DFT results

pair of bare Cu(111) and, as its reference, amorphous SiO$_{2}$ with 4.1 OH/nm², initial uptake of Hf(NO3)4 after the inhibitor (dimethylamino)trimethylsilane (100 Pa; a layer with a one-molecule gap in each cell wherever it stays), precursor partial pressure 10 Pa
functional: transition-state theory on optB88-vdW//r2SCAN+rVV10 (no better than guessing on published processes)
remark: r2SCAN+rVV10 missed its lab check on sticking probabilities; first steps on ideal surfaces, not a film's selectivity; one patch of a glass that a learned potential made; the slab has a lower form; this approach missed its lab check on selectivity; uptake on Cu(111) may be too high; uptake on SiO2 may be too high
log10 of the ratio of the uptake rate on Cu(111) to that on SiO$_{2}$ at 150 °C: 1.2
log10 of the ratio of the uptake rate on Cu(111) to that on SiO$_{2}$ at 250 °C: 1.3

Pt$_{11}$Zr$_{9}$ (I4/m, no. 87), geometry optimized at the r²SCAN level
functional: PBEsol + Boltzmann transport with a constant mean free path
remark: the same calculation in r2SCAN missed its lab check; the mean Hall coefficient's sign depends on the scattering that is assumed
ordinary Hall coefficient R$_{0}$ at 295 K in a weak field parallel to a (negative for electron-like carriers): -0.986 ×10⁻¹⁰ m³/C
ordinary Hall coefficient R$_{0}$ in the low-field limit (T = 295 K, H ∥ c, negative for electrons): -1.42 ×10⁻¹⁰ m³/C
direction-averaged ordinary low-field Hall coefficient R$_{H}$ at 295 K (negative for electrons): -1.13 ×10⁻¹⁰ m³/C

tetragonal polymorph of ZrO$_{2}$ (P42/nmc) with titanium replacing 6.25% of the host cations, unstressed, disorder represented by a single Zr$_{30}$Ti$_{2}$O$_{64}$ quasirandom cell
functional: r2SCAN+rVV10
remark: not checked against measurements; the cell is held, and may deform if free
mean electronic dielectric constant: 5.16

gas-phase dissociative ionization e⁻ + GaMe2(NH2) → GaMe(NH2)⁺ + CH3 + 2 e⁻
functional: ωB97M-V//ωB97X-D3(BJ)
remark: not checked against measurements
reaction threshold energy from thermochemistry at 0 K: 9.52 eV

reaction Mo(PhEt)2(g) + 8 HCHO(g) → Mo(s) + 8 C2H2(g) + 8 CO(g) + 10 H2(g), PhEt: ethylbenzene
functional: r2SCAN+rVV10//rev-vdW-DF2
remark: this method missed its lab check, putting depositions too far uphill
electronic energy change of the reaction, ΔE: 24.48 eV
free energy change of the reaction at 200 °C, 1 bar of each gas: 10.15 eV
free energy change of the reaction at 300 °C, 1 bar of each gas: 7.70 eV
free energy change of the reaction at 400 °C, 1 bar of each gas: 5.21 eV

vacancy-compensated Al-doped Pca2₁ Hf$_{0.5}$Zr$_{0.5}$O$_{2}$, Al on 6.25% of cation sites and vacancies on 1.56% of O sites, biaxially strained (+1%) (111) film, single Hf$_{15}$Zr$_{15}$Al$_{2}$O$_{63}$ SQS, coherent polarization reversal, O-crossing path through Pbcm (cation planes traversed)
functional: r2SCAN+rVV10
mean anion displacement between the two polarization states, relative to the cations: 0.784 angstrom
anion effective charge Z$_{eff}$ averaged over its displacement: -2.02 e

gas-phase dissociation GeH2Cl⁺ → GeH2⁺ (as loosely held pieces) + Cl
functional: ωB97M-V//ωB97X-D3(BJ)
remark: not checked against measurements
dissociation energy D_0: 3.77 eV

amorphous In-Ga oxide (In:Ga = 1:5), Ga atom (bonded to 5 O; to 6 O without the defect; 3.44 Å from the defect) at interstitial H (charge -1; as H on metal; nearest metals Ga at 1.6 Å, Ga at 2.0 Å, Ga at 2.4 Å, In at 3.1 Å and Ga at 3.2 Å)
functional: HSE06 on r2SCAN geometries
remark: such values missed their lab check; a learned potential made the glass; usually not the lowest form at this charge
quadrupole interaction constant C_Q of the ⁷¹Ga nucleus: 26.0 MHz

Si substituting for Ni at the metastable form of the coincidence interface of Si-terminated NiSi2(111) with N-terminated TiN(111), substituting on the most compressed Ni site, one antisite atom per 0.88 nm², matched at 7:12 surface cells, rotated by 10.9°, TiN strained by -2.8% and -2.8%
functional: r²SCAN
remark: not checked against measurements; an idealized interface, with no sites tried inside the TiN; the clean interface may be only metastable; the antisite atom relaxes over 1 Å off that site
E$_{seg}$ relative to a substitutional site in bulk NiSi$_{2}$ (negative if bound): -0.44 eV

(Ca, Ti)-codoped w-GaN with Ca on 8.33% and Ti on 8.33% of cation sites, (0001) film, ε$_{xx}$ = ε$_{yy}$ = +2%, single SQS cell (Ga$_{40}$Ca$_{4}$Ti$_{4}$N$_{48}$), single ferroelectric domain
functional: GGA-PBEsol
remark: not checked against measurements
C11: 263 GPa
C12: 104 GPa
C13: 94 GPa
C33: 257 GPa
C44: 80 GPa

cubic rocksalt (B1) ZnO with 58.3% magnesium substitution on the cation sublattice, unstressed, disorder represented by a single Mg$_{28}$Zn$_{20}$O$_{48}$ quasirandom cell
functional: r2SCAN+rVV10
remark: not checked against measurements
lattice parameter a: 4.221 angstrom

MoOI$_{4}$* → MoOI$_{3}$* + I* on the Si-terminated (10$\bar{1}$1) surface of hexagonal MoSi$_{2}$
functional: RPBE//rev-vdW-DF2
remark: the saddle has no imaginary mode on a rigid slab; the saddle is mainly another motion than the bond's breaking; further bonds break past the saddle
intrinsic activation energy of the surface step, from the adsorbed reactant: 0.16 eV
transition-state energy referenced to the vapour-phase reactant: -1.66 eV

Cl-covered Ge(001)-2×1, neutral Si atom on Ge's site, 1.28 nm² cell
functional: rev-vdW-DF2//r2SCAN+rVV10
remark: r2SCAN+rVV10 missed its lab check
E(layer 6) − E(layer 9): 0.00 eV

Si(100)-(2×1), with one F on each dimer atom, etch step (*Si)GeF3 + F(g) → *Si• + GeF4(g) (F• breaking the last Ge-Si back bond, from the Ge side; once the site has reacted with 2 F2; Ge in place of the reacting Si atom), 1.18 nm² cell
functional: r2SCAN+rVV10
remark: not checked against measurements
overall reaction energy, separated reactants to separated products: -2.71 eV

non-defect Zn-O bond near the interface of a-In$_{3}$GaZn$_{2}$O$_{8}$ covered by a-HfO$_{2}$, 0.4 Å into the amorphous HfO2 from interface 2, total charge 0, reaction: Zn-O + H2 → Zn-H + H-O
functional: r2SCAN + harmonic transition-state theory
remark: one path at one site in one model; the bonds that change differ from those named; only H's modes are counted; no tunnelling; not checked against measurements
forward kinetic isotope effect, k$_{H}$/k$_{D}$, at 125 °C: 2.6
forward kinetic isotope effect, k$_{H}$/k$_{D}$, at 400 °C: 2.2
factor by which the reverse reaction is faster with hydrogen than with deuterium at 125 °C: 3.5
factor by which the reverse reaction is faster with hydrogen than with deuterium at 400 °C: 2.3

amorphous In-Ga-Zn oxide (In:Ga:Zn = 3:2:1), Zn atom (bonded to 4 O; 2.64 Å from the defect) at interstitial H (charge +1; as a hydroxyl; nearest metals Ga at 2.4 Å, In at 2.6 Å, Zn at 2.6 Å, Ga at 2.8 Å and In at 3.1 Å)
functional: r²SCAN
remark: such values missed their lab check; a learned potential made the glass
C_Q (e²qQ/h) of ⁶⁷Zn: 20.6 MHz
quadrupolar asymmetry: 0.10